Computed values

formula; space group; system; method; remark; result
monoclinic MgMoF5; C2/c, #15; -; PBEsol+DMFT; not the ground state; "largest lasting moment of a d shell in the paramagnet 2.872 μB; largest instantaneous moment of a d shell 2.966 μB"
CsKSiH6; F-43m; neutral Cs vacancy, 72-atom cell; DFT-PBEsol; doubtful; "net spin moment of the cell 0.223 μB; largest spin moment on one atom 0.006 μB"
rhombohedral RhPt3Al4; R3, #146; neutral missing Al atom (next to 6 Al, 6 Pt and 1 Rh), 32-atom cell, chemical potentials of the pure elements; MS-B86bl; doubtful: it includes the strain energy of another functional's geometry; formation energy 3.23 eV
orthorhombic GaAlS3; Cmc21, #36; neutral missing Al atom, supercell of 30 atoms; DD-RSH-CAM; -; "calculated widest gap near the Fermi level 2.423 eV; calculated gap between filled and empty levels 0.735 eV; net spin moment of the cell 3 μB; largest spin moment on one atom 0.579 μB"
triclinic ordered Ge0.9375Si0.0625; P1, #1; neutral missing Ge atom (site 8 of 15), 32-atom simulation cell, Ge-rich chemical potentials; optB88-vdW; doubtful: it includes the strain energy of another functional's geometry; formation energy 1.63 eV
tetragonal ordered CdSn0.5Si0.5As2(100) surface; I-4, #82; 12.0 Å slab; DFT-HSE06; -; calculated smallest direct gap 1.273 eV
Sr5Si4; -; (010) film, about 7 Å thick, with Ca for the outermost Sr; DFT-r2SCAN; -; density of states within about 0.2 eV of the Fermi level 0.589 states/eV per atom
FePt2Pd2Ni3; P2/m; -; DFT-HSE06; -; calculated band gap 0.00 eV